DFT results

| Compound | Symmetry | System | Method | Result |
|---|---|---|---|---|
| lithium sulfocyanate | Pnma, no. 62 | - | hybrid DFT (HSE06) | calculated band gap 4.6 eV |
| orthorhombic perovskite sodium metaantimonate | - | - | DFT (r2SCAN) | magnetic moment 0.0 μB per atom |
| TiRu3Be8 | P3m1 | compare: mixture | PBEsol against the same mixture relaxed again | energy in PBEsol above the mixture of its competing phases 30 meV per atom |
| CaNi2GeAs | I4mm, no. 107 | - | DFT (r2SCAN) | volume 16 Å³ per atom |
| Co4Pt3 | I4/mmm, no. 139 | (0 0 1) facet | DFT (r2SCAN) | surface energy 1.6 J/m² |
| alpha-NaMnO2 | C2/m | - | DFT (r2SCAN) | magnetic moment 0.0 μB per atom |
| CuGaSeS | I212121 | - | the RPA on a reaction (on r2SCAN's orbitals) | energy to give off solid Se by the RPA 1.07 eV per Se atom |
| AgCuFeO4 | C2/m | - | r2SCAN+U | magnetic moment 0.0 μB per atom |
| Sc3IrC4 | C2/m | (110) surface | DFT (r2SCAN) | surface energy 1.6 J/m² |
| MgZnTe2 | Pmn21, no. 31 | - | r2SCAN+rVV10 | volume 31 Å³ per atom |
| Mg3Rh3Ge | R-3m | (11-20) surface | DFT (r2SCAN) | surface energy 1.5 J/m² |
| Mg3Ga2Se6 | R3 | - | hybrid DFT (HSE06) | calculated least direct gap 2.40 eV; calculated band gap with spin-orbit coupling 2.33 eV |